Compound  System  Functional  Remark  Result
bare RuAl(110)  intact adsorbed Si(OEt)4, coverage 1.00 per nm²  r2SCAN on r2SCAN+rVV10 geometries  at best metastable, as a reacted form is lower  Φ (with adsorbate) 3.56 eV
planar-constrained hexagonal h-AlN with 4.17% of the cations replaced by La  cell and ions relaxed to zero stress, single Al46La2N48 SQS cell  LDA  not checked against measurements  total energy difference with respect to the wurtzite phase 225.8 meV per formula unit
bare Mo(110)  surface Mo atom (bonded to H and 10 Mo, and to As of the adsorbate; level with the adsorbate-free surface's top heavy atom) beside reacted AsH3 (split into As (on Mo) and 3 × H (on Mo)), coverage 0.89 per nm²  PBEsol ΔSCF on r2SCAN+rVV10 geometries  its lab check passed, but had no case like this; other products may be lower  binding energy of the Mo 3d5/2 photoemission line (zero at the Fermi level, calibrated using one measured line) 227.80 eV; ΔBE(Mo 3d5/2) vs. the substrate peak -0.10 eV
the reaction Si2Cl6* → SiCl2SiCl3* + Cl* on Ni-terminated δ-Ni2Si(100) (axes b < a < c)  -  harmonic transition-state theory on optB88-vdW//rev-vdW-DF2  the same calculation in rev-vdW-DF2 missed its lab check on barriers; a pose with a barely broken bond is lower; the saddle is mainly another motion than the bond's breaking  base-10 logarithm of the per-site reverse rate constant in s⁻¹ at 300 °C and unit coverages -3.1